crystal; system; theory; remark; most negative segregation energy among the sites, from the most stable site in bulk Ru (negative = attractive) [eV]
Ni at the (21-31) twin boundary in hcp Ru; 1.07 solute atoms per nm²; r2SCAN meta-GGA; this method missed its lab check; -0.58